Computed values

According to TASK, a near-interfacial O vacancy in the am-Al2O3/ZnO(11-20) heterostructure (3-coordinated site (all Al) in amorphous Al2O3, 2.1 Å away from interface 1) (remark: one site in one model; one charge is only metastable; not converged with the cell's size; a lower structure may be missing; the same calculation in HSE06 missed its lab check) has an energy of the +2/0 transition level relative to the valence-band edge of ZnO of 3.28 eV.